| Crystal | Space group | System | Theory | Computed Eg^dir [eV] | Median optical transition energy [eV] |
|---|---|---|---|---|---|
| Bi₂PS₂ | #12 | - | HSE | 0.643 | 3.643 |
| LiYO2 | P4/nmm | on the lattice of LiBiO2 | HSE06+D3 | 3.325 | 9.968 |